Computed values

Cs$_{2}$HfF$_{6}$ (space group Fm$\bar{3}$m, cubic) by BLYP → computed direct band gap 7.304 eV
LuAsO$_{4}$ (space group I4$_{1}$/a, tetragonal) by DFT-HSE06 → computed direct band gap 5.860 eV
CdTa2O6 (space group C2/m) by RS-DDH → computed direct band gap 6.098 eV
SnGe$_{2}$SiO$_{8}$ (space group Immm, orthorhombic) by DFT-PBEsol → computed direct band gap 1.956 eV